Calculated properties

crystal; symmetry; system; theory; result
SrRuTaO₆(11-22) surface; P312, no. 149; O-terminated, with SrRuTaO₄ beneath, from the bulk band edges; DFT-r2SCAN; ionization energy 6.41 eV
RuSi₀.₂₃₃Zr₀.₇₆₇; Pm-3m, no. 221; random-alloy phase; DFT-r2SCAN; volume 16.2 Å³/atom